{"formula": "MgHfSi2O7", "sg": "C2, no. 5", "xc": "PBEsol", "mean electron effective mass [m_e]": 0.61}
{"formula": "PbCdF4", "sg": "P4/mmm, no. 123", "xc": "SevenNet-l3i5 (machine-learned potential)", "volume [Å³/atom]": 15.8}
{"formula": "GaB2N3", "sg": "P3m1, no. 156", "xc": "LDA", "remark": "doubtful: it includes the strain energy of another functional's geometry", "formation energy [eV/atom]": -0.95}
{"formula": "CO2", "sg": "C2221, no. 20", "xc": "PBE", "remark": "doubtful", "mean electron effective mass [m_e]": 1.95}
{"formula": "ZrNb2MoN4", "sg": "P2/m", "xc": "MACE-MPA-0 (machine-learned potential)", "formation energy [eV/atom]": -0.89}
{"formula": "Fe2SSe", "sg": "P21/m, no. 11", "case": "-3% axial strain in the [100] direction", "xc": "PBE", "remark": "doubtful", "density of states within about 0.2 eV of the Fermi level [states/eV per atom]": 0.406, "spin polarisation near the Fermi level [%]": 24.89}
{"formula": "Li2NbBiO6", "sg": "R3, no. 146", "case": "biaxially strained by -1% in the (0001) plane", "xc": "PBE", "computed smallest direct gap [eV]": 1.855}
{"formula": "SbB2As3", "sg": "P-6m2, no. 187", "case": "biaxially strained by +1% in the (0001) plane", "xc": "PBE+D3(BJ)", "volume [Å³/atom]": 21.2}
{"formula": "NaBiSn2O6", "sg": "P4mm", "xc": "MACE-MPA-0 (machine-learned potential)", "remark": "without LO-TO splitting", "highest zone-center phonon frequency [cm-1]": 686}
{"formula": "CuFeRh2F12", "sg": "P-1, no. 2", "xc": "PET-OMat-S (machine-learned potential)", "volume [Å³/atom]": 12.6}
{"formula": "cubic Y2O3", "sg": "Ia-3", "case": "+1.2% biaxial strain in the (001) plane", "xc": "MACE-MPA-0 (machine-learned potential)", "energy relative to the unstrained cell [meV/atom]": 2.904, "mean in-plane stress, positive in tension [GPa]": 2.503}
{"formula": "spinel CdIn2O4", "sg": "Fd-3m", "xc": "PBE", "density [g/cm³]": 6.698, "mean distance to the nearest neighbour [Å]": 2.212, "lattice constant a [Å]": 9.304, "mean distance from the In site to its 6 nearest neighbours [Å]": 2.209, "experiment": "density = 6.92 g/cm³ (spinel, powder), a = 9.165 Å (spinel)"}